DFT (r2SCAN) run on tetragonal Al1 B2 N3 (#119) finished: computed smallest direct gap = 4.138 eV